{"formula": "V₅Ga₂C₃", "sg": "R3̄m", "xc": "r2SCAN", "reflectance at a wavelength of 450 nm [%]": 49, "reflectance at a wavelength of 550 nm [%]": 48, "reflectance at a wavelength of 633 nm [%]": 49, "reflectance at a wavelength of 650 nm [%]": 49}
{"formula": "Pd₆SiAs₂", "sg": "P6̄2m", "xc": "r2SCAN", "reflectance at a wavelength of 450 nm [%]": 53, "reflectance at a wavelength of 550 nm [%]": 60, "reflectance at a wavelength of 633 nm [%]": 55, "reflectance at a wavelength of 650 nm [%]": 54}
{"formula": "BaRh₆Si₄", "sg": "P6̄m2", "xc": "r2SCAN", "reflectance at a wavelength of 450 nm [%]": 48, "reflectance at a wavelength of 550 nm [%]": 56, "reflectance at a wavelength of 633 nm [%]": 57, "reflectance at a wavelength of 650 nm [%]": 57}
{"formula": "Mg3Sn5", "sg": "P4/mmm", "xc": "r2SCAN", "reflectance at a wavelength of 450 nm [%]": 81, "reflectance at a wavelength of 550 nm [%]": 82, "reflectance at a wavelength of 633 nm [%]": 84, "reflectance at a wavelength of 650 nm [%]": 84}
{"formula": "Zr₃Pt₄Si₄", "sg": "Immm", "xc": "r2SCAN", "reflectance at a wavelength of 450 nm [%]": 47, "reflectance at a wavelength of 550 nm [%]": 46, "reflectance at a wavelength of 633 nm [%]": 48, "reflectance at a wavelength of 650 nm [%]": 48}
{"formula": "YAg₂Ge₂", "sg": "I4/mmm", "xc": "r2SCAN", "reflectance at a wavelength of 450 nm [%]": 47, "reflectance at a wavelength of 550 nm [%]": 46, "reflectance at a wavelength of 633 nm [%]": 48, "reflectance at a wavelength of 650 nm [%]": 49}
{"formula": "La₄GeSb₂Se", "sg": "P2/m", "xc": "r2SCAN+rVV10", "reflectance at a wavelength of 450 nm [%]": 34, "reflectance at a wavelength of 550 nm [%]": 33, "reflectance at a wavelength of 633 nm [%]": 33, "reflectance at a wavelength of 650 nm [%]": 33}
{"formula": "Ti₂Pd₈Ge", "sg": "Immm", "xc": "r2SCAN", "reflectance at a wavelength of 450 nm [%]": 60, "reflectance at a wavelength of 550 nm [%]": 59, "reflectance at a wavelength of 633 nm [%]": 57, "reflectance at a wavelength of 650 nm [%]": 56}
{"formula": "PaTcSiH₂", "sg": "Cmcm", "xc": "r2SCAN", "reflectance at a wavelength of 450 nm [%]": 43, "reflectance at a wavelength of 550 nm [%]": 54, "reflectance at a wavelength of 633 nm [%]": 56, "reflectance at a wavelength of 650 nm [%]": 55}
{"formula": "Mg₅PdGa₄", "sg": "P4/mmm", "xc": "r2SCAN", "reflectance at a wavelength of 450 nm [%]": 59, "reflectance at a wavelength of 550 nm [%]": 83, "reflectance at a wavelength of 633 nm [%]": 91, "reflectance at a wavelength of 650 nm [%]": 91}
{"formula": "La3Rh2Si4", "sg": "C2/m", "xc": "r2SCAN", "reflectance at a wavelength of 450 nm [%]": 47, "reflectance at a wavelength of 550 nm [%]": 43, "reflectance at a wavelength of 633 nm [%]": 46, "reflectance at a wavelength of 650 nm [%]": 47}
{"formula": "Sc₂Rh₅AlB₂", "sg": "P4/mbm", "xc": "r2SCAN", "reflectance at a wavelength of 450 nm [%]": 43, "reflectance at a wavelength of 550 nm [%]": 49, "reflectance at a wavelength of 633 nm [%]": 49, "reflectance at a wavelength of 650 nm [%]": 49}
{"formula": "SrPt2AlSn", "sg": "P4/nmm", "xc": "r2SCAN", "reflectance at a wavelength of 450 nm [%]": 45, "reflectance at a wavelength of 550 nm [%]": 55, "reflectance at a wavelength of 633 nm [%]": 65, "reflectance at a wavelength of 650 nm [%]": 67}
{"formula": "Sr₂Sn₂Bi", "sg": "P4/mbm", "xc": "r2SCAN+rVV10", "reflectance at a wavelength of 450 nm [%]": 48, "reflectance at a wavelength of 550 nm [%]": 56, "reflectance at a wavelength of 633 nm [%]": 56, "reflectance at a wavelength of 650 nm [%]": 54}
{"formula": "Ti₃GaC", "sg": "P4/mbm", "xc": "r2SCAN", "reflectance at a wavelength of 450 nm [%]": 54, "reflectance at a wavelength of 550 nm [%]": 51, "reflectance at a wavelength of 633 nm [%]": 49, "reflectance at a wavelength of 650 nm [%]": 49}
{"formula": "PtTe₂ (platinum ditelluride)", "sg": "P6₃mc", "xc": "r2SCAN+rVV10", "reflectance at a wavelength of 450 nm [%]": 58, "reflectance at a wavelength of 550 nm [%]": 52, "reflectance at a wavelength of 633 nm [%]": 53, "reflectance at a wavelength of 650 nm [%]": 52}
{"formula": "Y₄Pd₁₂Ga", "sg": "Im3̄m", "xc": "r2SCAN", "reflectance at a wavelength of 450 nm [%]": 54, "reflectance at a wavelength of 550 nm [%]": 56, "reflectance at a wavelength of 633 nm [%]": 55, "reflectance at a wavelength of 650 nm [%]": 54}
{"formula": "Au₄Ga₂Sn", "sg": "R3̄m", "xc": "r2SCAN", "reflectance at a wavelength of 450 nm [%]": 79, "reflectance at a wavelength of 550 nm [%]": 76, "reflectance at a wavelength of 633 nm [%]": 78, "reflectance at a wavelength of 650 nm [%]": 78}
{"formula": "Y2CuIn", "sg": "P4/mmm", "xc": "r2SCAN", "reflectance at a wavelength of 450 nm [%]": 50, "reflectance at a wavelength of 550 nm [%]": 49, "reflectance at a wavelength of 633 nm [%]": 51, "reflectance at a wavelength of 650 nm [%]": 52}
{"formula": "NiRh₃", "sg": "P4/mmm", "xc": "r2SCAN", "reflectance at a wavelength of 450 nm [%]": 76, "reflectance at a wavelength of 550 nm [%]": 79, "reflectance at a wavelength of 633 nm [%]": 80, "reflectance at a wavelength of 650 nm [%]": 80}
{"formula": "Y3BiTe2", "sg": "Immm", "xc": "r2SCAN+rVV10", "reflectance at a wavelength of 450 nm [%]": 30, "reflectance at a wavelength of 550 nm [%]": 26, "reflectance at a wavelength of 633 nm [%]": 22, "reflectance at a wavelength of 650 nm [%]": 21}
{"formula": "La₂Ni₃Ru", "sg": "R3̄m", "xc": "r2SCAN", "reflectance at a wavelength of 450 nm [%]": 57, "reflectance at a wavelength of 550 nm [%]": 53, "reflectance at a wavelength of 633 nm [%]": 59, "reflectance at a wavelength of 650 nm [%]": 60}
{"formula": "SrHfAs₂", "sg": "R3̄m", "xc": "r2SCAN", "reflectance at a wavelength of 450 nm [%]": 28, "reflectance at a wavelength of 550 nm [%]": 45, "reflectance at a wavelength of 633 nm [%]": 45, "reflectance at a wavelength of 650 nm [%]": 45}
{"formula": "Y5Ru2In2", "sg": "Cmce", "xc": "r2SCAN", "reflectance at a wavelength of 450 nm [%]": 50, "reflectance at a wavelength of 550 nm [%]": 54, "reflectance at a wavelength of 633 nm [%]": 58, "reflectance at a wavelength of 650 nm [%]": 59}